DFT results

Calculations on the Sc-Ir-Al compound Sc6Ir7Al16 (Fm-3m, No. 225) with r2SCAN meta-GGA yield a partial DOS of Sc 3d states at EF per eV and Sc atom of 1.01, a partial DOS of Ir 5d states at EF per eV and Ir atom of 0.29 and a partial DOS of Al 3p states at EF per eV and Al atom of 0.25.
With r2SCAN meta-GGA, we obtain for Ho6Co2Al (Immm) a partial DOS of Ho 5d states at EF per eV and Ho atom of 0.60, a partial DOS of Co 3d states at EF per eV and Co atom of 0.46 and a partial DOS of Al 3p states at EF per eV and Al atom of 0.29.
With r2SCAN meta-GGA, we obtain for the Mo-Cr compound Mo5Cr (Cmmm, No. 65) a partial DOS of Mo 4d states at EF per eV and Mo atom of 0.37 and a partial DOS of Cr 3d states at EF per eV and Cr atom of 0.48.
Calculations on the Sc-Ni-Ga compound Sc11Ni4Ga9 (Cmmm, No. 65) with r2SCAN meta-GGA yield a partial DOS of Sc 3d states at EF per eV and Sc atom of 0.67, a partial DOS of Ni 3d states at EF per eV and Ni atom of 0.25, a partial DOS of Ga 4s states at EF per eV and Ga atom of 0.026 and a partial DOS of Ga 4p states at EF per eV and Ga atom of 0.24.
With r2SCAN meta-GGA, we obtain for La4PdAu3 (Pmm2) a partial DOS of La 5d states at EF per eV and La atom of 1.07, a partial DOS of La 4f states at EF per eV and La atom of 0.11, a partial DOS of Pd 4d states at EF per eV and Pd atom of 0.096 and a partial DOS of Au 5d states at EF per eV and Au atom of 0.052.
With r2SCAN+rVV10, we obtain for Ca2PuTe3 (calcium plutonium telluride) (Immm, No. 71) a partial DOS of Ca 3d states at EF per eV and Ca atom of 0.11, a partial DOS of Pu 6d states at EF per eV and Pu atom of 0.28, a partial DOS of Pu 5f states at EF per eV and Pu atom of 1.19, a partial DOS of Te 5s states at EF per eV and Te atom of 0.001 and a partial DOS of Te 5p states at EF per eV and Te atom of 0.030.
Calculations on CaB2C (P42/mbc, No. 135) with r2SCAN meta-GGA yield a partial DOS of Ca 3d states at EF per eV and Ca atom of 0.22, a partial DOS of B 2p states at EF per eV and B atom of 0.25 and a partial DOS of C 2p states at EF per eV and C atom of 0.22.
With r2SCAN meta-GGA, we obtain for Ti4Ni4Ge7 (titanium nickel germanide) (I4/mmm, No. 139) a partial DOS of Ti 3d states at EF per eV and Ti atom of 1.16, a partial DOS of Ni 3d states at EF per eV and Ni atom of 0.46, a partial DOS of Ge 4s states at EF per eV and Ge atom of 0.017 and a partial DOS of Ge 4p states at EF per eV and Ge atom of 0.17.
Calculations on the Sr-Pd-Au compound Sr3Pd7Au2 (R-3m, No. 166) with r2SCAN meta-GGA yield a partial DOS of Sr 4d states at EF per eV and Sr atom of 0.15, a partial DOS of Pd 4d states at EF per eV and Pd atom of 0.46 and a partial DOS of Au 5d states at EF per eV and Au atom of 0.071.
Calculations on La5MgZn6 (Immm) with r2SCAN meta-GGA yield a partial DOS of La 5d states at EF per eV and La atom of 1.22, a partial DOS of La 4f states at EF per eV and La atom of 0.11 and a partial DOS of Zn 3d states at EF per eV and Zn atom of 0.014.
Calculations on Y2RhIrSi2 (Pmc21) with r2SCAN meta-GGA yield a partial DOS of Y 4d states at EF per eV and Y atom of 0.40, a partial DOS of Rh 4d states at EF per eV and Rh atom of 0.33, a partial DOS of Ir 5d states at EF per eV and Ir atom of 0.30 and a partial DOS of Si 3p states at EF per eV and Si atom of 0.25.
Calculations on the Sc-Ga compound Sc4Ga3 (R-3, No. 148) with r2SCAN meta-GGA yield a partial DOS of Sc 3d states at EF per eV and Sc atom of 0.99, a partial DOS of Ga 4s states at EF per eV and Ga atom of 0.017 and a partial DOS of Ga 4p states at EF per eV and Ga atom of 0.26.
With r2SCAN meta-GGA, we obtain for AuSn4 (I41/a) a partial DOS of Au 5d states at EF per eV and Au atom of 0.11, a partial DOS of Sn 5s states at EF per eV and Sn atom of 0.11 and a partial DOS of Sn 5p states at EF per eV and Sn atom of 0.40.
Calculations on La2Pd3GeSi4 (P-4m2, No. 115) with r2SCAN meta-GGA yield a partial DOS of La 5d states at EF per eV and La atom of 0.44, a partial DOS of La 4f states at EF per eV and La atom of 0.097, a partial DOS of Pd 4d states at EF per eV and Pd atom of 0.20, a partial DOS of Ge 4s states at EF per eV and Ge atom of 0.064, a partial DOS of Ge 4p states at EF per eV and Ge atom of 0.15 and a partial DOS of Si 3p states at EF per eV and Si atom of 0.31.
Calculations on the Pt-Au-Ga compound Pt3Au2Ga8 (Cmmm, No. 65) with r2SCAN meta-GGA yield a partial DOS of Pt 5d states at EF per eV and Pt atom of 0.29, a partial DOS of Au 5d states at EF per eV and Au atom of 0.071, a partial DOS of Ga 4s states at EF per eV and Ga atom of 0.075 and a partial DOS of Ga 4p states at EF per eV and Ga atom of 0.25.
With r2SCAN meta-GGA, we obtain for the Pd-Cu-Zn compound PdCuZn2 (Pmmn, No. 59) a partial DOS of Pd 4d states at EF per eV and Pd atom of 0.20, a partial DOS of Cu 3d states at EF per eV and Cu atom of 0.097 and a partial DOS of Zn 3d states at EF per eV and Zn atom of 0.007.
With r2SCAN meta-GGA, we obtain for the Ca-Zn-Al compound Ca3ZnAl3 (C2/m, No. 12) a partial DOS of Ca 3d states at EF per eV and Ca atom of 0.42, a partial DOS of Zn 3d states at EF per eV and Zn atom of 0.012 and a partial DOS of Al 3p states at EF per eV and Al atom of 0.69.
With r2SCAN meta-GGA, we obtain for Li3Mn3RhS8 (R-3m) a partial DOS of Mn 3d states at EF per eV and Mn atom of 0.53, a partial DOS of Rh 4d states at EF per eV and Rh atom of 0.21 and a partial DOS of S 3p states at EF per eV and S atom of 0.30.
Calculations on BaAu2SbAs (P21/m, No. 11) with r2SCAN+rVV10 yield a partial DOS of Ba 5d states at EF per eV and Ba atom of 0.21, a partial DOS of Au 5d states at EF per eV and Au atom of 0.16, a partial DOS of Sb 5s states at EF per eV and Sb atom of 0.015, a partial DOS of Sb 5p states at EF per eV and Sb atom of 0.53, a partial DOS of As 4s states at EF per eV and As atom of 0.044 and a partial DOS of As 4p states at EF per eV and As atom of 0.60.
Calculations on the La-Rh-Ga-Al compound La2Rh4Ga3Al (P-4m2, No. 115) with r2SCAN meta-GGA yield a partial DOS of La 5d states at EF per eV and La atom of 0.53, a partial DOS of La 4f states at EF per eV and La atom of 0.070, a partial DOS of Rh 4d states at EF per eV and Rh atom of 0.33, a partial DOS of Ga 4s states at EF per eV and Ga atom of 0.051, a partial DOS of Ga 4p states at EF per eV and Ga atom of 0.33 and a partial DOS of Al 3p states at EF per eV and Al atom of 0.45.
With r2SCAN+rVV10, we obtain for Cs5NpSe6 (cesium neptunium selenide) (C2/m, No. 12) a partial DOS of Np 6d states at EF per eV and Np atom of 0.008, a partial DOS of Np 5f states at EF per eV and Np atom of 0.038 and a partial DOS of Se 4p states at EF per eV and Se atom of 1.50.
With r2SCAN meta-GGA, we obtain for the Ag-In-Sn compound AgInSn (Cm, No. 8) a partial DOS of Ag 4d states at EF per eV and Ag atom of 0.047, a partial DOS of In 5s states at EF per eV and In atom of 0.092, a partial DOS of In 5p states at EF per eV and In atom of 0.23, a partial DOS of Sn 5s states at EF per eV and Sn atom of 0.074 and a partial DOS of Sn 5p states at EF per eV and Sn atom of 0.36.
With r2SCAN meta-GGA, we obtain for LaNiPt2Al4 (R-3m) a partial DOS of La 5d states at EF per eV and La atom of 1.12, a partial DOS of La 4f states at EF per eV and La atom of 0.091, a partial DOS of Ni 3d states at EF per eV and Ni atom of 0.84, a partial DOS of Pt 5d states at EF per eV and Pt atom of 0.29 and a partial DOS of Al 3p states at EF per eV and Al atom of 0.35.
Calculations on the Ca-Cu-Au compound Ca8CuAu2 (Cm, No. 8) with r2SCAN meta-GGA yield a partial DOS of Ca 3d states at EF per eV and Ca atom of 0.63, a partial DOS of Cu 3d states at EF per eV and Cu atom of 0.047 and a partial DOS of Au 5d states at EF per eV and Au atom of 0.040.